Calculated properties

| Formula | Space group | Case | Method | Result |
|---|---|---|---|---|
| Li6SrHf2Zr2N8 | R-3m | neutral V_{N} defect | r2SCAN | change in net spin moment caused by a single vacancy 0.00 Bohr magnetons |
| Ta2Nb2W3As2 | I4/mmm | - | r2SCAN | net magnetic moment μ 0.00 μB per atom |